DFT results

| Formula | Space group | Case | Functional | Remark | Result |
|---|---|---|---|---|---|
| HfO4Ta | P4/nmm | at 10 gigapascals | CHGNet 0.3.0 (machine-learned potential) | - | volume 10.3 Å³ per atom |
| GaMn2S4 | Fd-3m | - | PBEsol | not the ground state | density of states within about 0.4 eV of the Fermi level 0.688 states/eV per atom; spin polarisation near the Fermi level 8.57 %; elastic constant C44 37.99 GPa; largest spin moment on one atom 3.541 μB; Poisson's ratio (Hill average) -0.582; longitudinal speed of sound in a polycrystal 3.006 km/s |
| C4H11NO2 | P21/c | at 3 gigapascals | LDA | - | electron effective mass 1.24 electron masses |
| AsC2Cr4Ge | P-6m2 | - | MACE-MPA-0 (machine-learned potential) | - | volume 11.1 Å³ per atom |
| ordered BCl1.5I1.5 | P-6 | - | rev-vdW-DF2 | doubtful | hole mass (harmonic mean over directions) 1.833 m_e |
| AlNbO6Pb2 | Amm2 | - | mBJ | doubtful | electron effective mass 1.49 electron masses |
| C16H12N2O8PtS4 | P-1 | at 2 gigapascals | HISS+SOC | - | theoretical band gap 2.20 eV |
| GaNbO4 | C2/m | +4.5% biaxial (001) strain at constant perpendicular cell length | r²SCAN | - | energy relative to the unstrained cell 59.98 meV/atom; mean in-plane stress, positive in tension 15.04 GPa |
| Cr3Fe2O8 | R3m | - | PBEsol | - | formation energy -1.68 eV per atom |
| Mg2MnN3 | P-1 | -1% uniaxial strain along [001] | PBEsol | - | largest spin moment on one atom 0.938 μB; energy relative to the unstrained cell 0.255 meV/atom; uniaxial stress, positive in tension -0.863 GPa |
| SrGeBr6 | Fm-3m | - | SevenNet-0 (machine-learned potential) | - | bulk modulus 15 GPa |
| Se2O | C2 | - | r2SCAN+D3(BJ) | - | hole mass (harmonic mean over directions) 1.171 m_e; shear modulus (Hill average) 14.89 GPa; Young's modulus (Hill average) 36.52 GPa; Poisson's ratio (Hill average) 0.226; longitudinal speed of sound in a polycrystal 2.954 km/s |
| Nb2Sn3Te10 | C2/m | - | rVV10 | - | volume 31.8 Å³ per atom |
| BPdPt | P2/m | (001)-plane biaxial strain: +0.75% | HSE06 | - | theoretical band gap 0.00 eV |
| AsCl2SbTe2 | Cm | - | PET-MAD-S 1.6+D3(BJ) (machine-learned potential) | - | volume 29.5 Å³ per atom |
| RuPd2NiSi4 | Pm | +1% uniaxial strain along [010] | sX-LDA | - | theoretical band gap 0.00 eV |